DFT results

When the (11-20) twin boundary in WC-type WC is calculated with r²SCAN, the smallest distance between two C atoms is 2.44 Å, the minimum C-W distance is 2.09 Å and the smallest distance between two W atoms is 2.84 Å. When an O atom (neighbours Ga at 1.87 Å (which has 4 O), In at 2.15 Å (6 O), In at 2.19 Å (6 O); 3.26 Å from the defect) at an O vacancy (charge +2; the missing O was bonded to 1 In and 2 Ga; nearest metals Ga at 1.8 Å, In at 2.3 Å, Ga at 2.7 Å, Ga at 2.8 Å and In at 3.2 Å) in a-InGaO (In:Ga = 1:1) (1 eV broadening, energies calibrated against the measured ZnO peak) is calculated with r²SCAN with a full core hole (remark: not checked against measurements; a learned potential made the glass; includes a lasting rearrangement of the glass), the oxygen K-edge photoabsorption cross section at peak 1 of 2 is 0.90 Mb and the oxygen K-edge photoabsorption cross section at peak 2 of 2 is 0.85 Mb. When an O atom (bonded to 1 In, 1 Ga and 1 Zn at 1.83 to 2.15 Å) in amorphous In-Ga-Zn-O (In:Ga:Zn = 1:3:2) (quenched, defect-free, sample ID 5) is calculated with r²SCAN (remark: such values missed their lab check; a learned potential made the glass), the ¹⁷O C_Q is 5.31 MHz and the quadrupolar asymmetry parameter ηQ is 0.52. We ran RPBE-D3//r²SCAN+rVV10 on adsorbed SiH2 on amorphous SiO2 at an OH coverage of 4.1 groups per nm² (coverage 0.69 per nm², reacted: its Si on 1 O and 1 Si, inserted into a surface bond, and in the surface 1 Si-O bond opened) (remark: the same calculation in r2SCAN+rVV10 missed its lab check; one small patch, and a learned potential made the glass; the surface is metastable, as it has a lower form; other products may be lower) and found that its adsorption energy with surface reaction, referenced to the gas-phase molecule (exothermic negative) is -2.92 eV. We ran r²SCAN+rVV10 on CO on hydroxyl-covered monoclinic HfO2 (-111) with μ1-OH, bridging OH and H2O densities of 2.3, 2.3 and 2.3 nm⁻², respectively (intact molecule, surface coverage 0.76 nm^-2) and found that its adsorption-induced deformation energy of the surface is 0.07 eV, its E(adsorbate in adsorbed geometry) − E(relaxed free adsorbate) is 0.00 eV, its ΔE_int of the deformed adsorbate and slab is -0.58 eV, its dispersion component of the adsorption energy from the nonlocal correlation functional is -0.15 eV, its ΔZPE of adsorption is 0.05 eV and its highest adsorbate harmonic frequency is 2210 cm-1. We ran LAK on r²SCAN geometries on an O atom (bonded to 1 In and 3 Zn; 2.88 Å from the defect) at an O vacancy holding two H (charge 0; as two H on metals; the missing O was bonded to 1 In and 3 Zn; nearest metals Zn at 2.0 Å, Zn at 2.1 Å, In at 2.4 Å, Zn at 2.6 Å and Zn at 2.6 Å) in a-InZnO (In:Zn = 1:5) (remark: such values missed their lab check; a learned potential made the glass) and found that its ¹⁷O C_Q is -3.44 MHz. When the Σ5 (110)/(7-10)[001] asymmetric tilt grain boundary in bcc W is calculated with PBEsol + Landauer transport (remark: the same calculation in r2SCAN missed its lab check), the specific resistance is 1.54 fΩ m², the average reflection probability R for electrons incident from the (110) grain is 56.7 %, the average reflection probability R for electrons incident from the (7-10) grain is 60.5 % and the area-normalised Landauer conductance, G/A is 0.3819 ×10¹⁵ S/m². We ran r²SCAN on an In atom (bonded to 5 O; 3.26 Å from the defect) at interstitial H (charge +1; as a hydroxyl; nearest metals Zn at 2.4 Å, Zn at 2.4 Å, Zn at 2.5 Å, Zn at 2.9 Å and Zn at 2.9 Å) in a-InZnO (In:Zn = 1:3) (remark: not checked against measurements; a learned potential made the glass; without the cell's charged background, about 0.2 eV higher per unit of positive charge; with the core hole its sign may differ) and found that its initial-state contribution to the In 1s binding energy shift from the average over In atoms in the defect-free film is 0.25 eV and its In 1s BE shift (initial state only, same atom, defective minus pristine) is 0.08 eV. When the reaction HCl(g) → Cl(surface) + 1/2 H2(g) on Mo(110)-(2×1)-O (0.5 ML, threefold hollow sites) after adsorption of 3.6 Cl atoms/nm² (A = 1.12 nm² per surface cell) is calculated with RPBE//r²SCAN+rVV10 (remark: r2SCAN+rVV10 missed its lab check; a rebuilt layer, which a real surface needn't reach), the avg. reaction energy, zero to current coverage is -0.99 eV. We ran r²SCAN on an O atom (bonded to 3 In and 1 Zn; to 2 In, 1 Ga and 1 Zn without the defect; 2.34 Å from the defect) at an O vacancy (charge +2; the missing O was bonded to 2 In and 1 Zn; nearest metals In at 2.0 Å, In at 2.1 Å, Zn at 2.8 Å, Zn at 3.5 Å and Ga at 3.6 Å) in am-InGaZnO4 (remark: such values missed their lab check; a learned potential made the glass; includes a lasting rearrangement of the glass; the sign means little, as η is near 1) and found that its ¹⁷O C_Q is -5.51 MHz and its quadrupolar asymmetry parameter ηQ is 0.90. We ran LDA + Kubo-Greenwood on PBEsol geometries on randomly placed interstitial N atoms in Ru in P63/mmc (6.2 per 100 lattice sites, atoms at rest, averaged over directions) (remark: not checked against measurements) and found that its ρ_res is 32.0 micro-ohm cm and its concentration-normalised residual resistivity of the defects is 5.1 μΩ cm per % of sites. When an O atom (neighbours Zn at 1.96 Å (which has 4 O), In at 2.07 Å (5 O), In at 2.12 Å (5 O); 2.57 Å from the defect) at interstitial H (charge -1; as H on metal; nearest metals Zn at 1.7 Å, In at 1.8 Å, Zn at 2.7 Å, Zn at 2.8 Å and Zn at 2.8 Å) in a-InZnO (In:Zn = 1:1) is calculated with LAK on r²SCAN geometries (remark: such values missed their lab check; a learned potential made the glass; usually not the lowest form at this charge), the ¹⁷O C_Q is 5.65 MHz and the quadrupolar asymmetry parameter ηQ is 0.52. We ran HSE06-D3(BJ)//r²SCAN+rVV10 on bis(tert-butylimido)bis(dimethylamido)molybdenum adsorbed on a full inhibitor layer of bis(dimethylamino)dimethylsilane (bound by SiMe2(NMe2)2 + H* → SiC4H12N* + C2H7N; 1.8 per nm²), less one molecule per cell, on amorphous Al2O3 with 7.2 OH per nm² (1.11 nm² cell) (remark: not checked against measurements; crowded by its periodic images; it binds more strongly between the inhibitors; one patch of a glass that a learned potential made; the slab has a lower form) and found that its E_ads of the molecule (negative = bound) is -1.36 eV. We ran DD-PBE0 on HSE06 geometries on a complex of Ga at the Zn position and a vacancy on the Zn sublattice (Ga_{Zn}–V_{Zn}) in B4 zinc(II) oxide (charge +1, spin 1, about Cs symmetry, nucleus: Zn with 4 O at 1.94 to 2.00 Å, 2.0 Å from the atom with the most spin, mean of 2 alike, the lower in isotropic coupling's size of 2 such) (remark: the isotropic part lacks core polarization) and found that its isotropic part of the zinc-67 hyperfine coupling is -9.28 MHz and its Zn-67 anisotropic HFCC A_dip (A∥ = A_iso + 2A_dip) is -0.90 MHz. When the reactant complex of the gas-phase reaction HF + Si(NH2)4 → NH3 + SiF(NH2)3 (singlet; second reactant: a molecular model of an amino group; surface modeled: silicon nitride) is calculated with ωB97M-V//ωB97X-D3(BJ) (remark: not checked against measurements), the enthalpy change from the free reactants at 298 K is -49.0 kJ mol⁻¹. We ran PBEsol on r²SCAN geometries on a recoiling C atom in C in Fd-3m (bonded to 4 C, 184-atom cell at 0 K, kicked along [-1 -0.52 -0.09], 43° from pointing at a bonded neighbour, on a line that passes 0.8 Å from the C atom 2.4 Å ahead, one trajectory after a recoil of 39.1 eV) (remark: not checked against measurements) and found that its trajectory maximum of E_pot − E_pot(perfect crystal) is 31.84 eV.